First-principles data

formula  symmetry  method  remark  energy relative to the composition-weighted average of LaIr2 and LaCo2 in their Fd-3m forms [meV per atom]
La-Co-Ir compound LaCoIr  Imma, orthorhombic  r²SCAN  doubtful: the cells may be in different spin or electronic states, so their differences needn't come from the stated change  10.94
La-Co-Ir compound La2Co3Ir  R-3m, rhombohedral  PBEsol+SOC  doubtful: it includes the strain energy of another functional's geometry  -42.08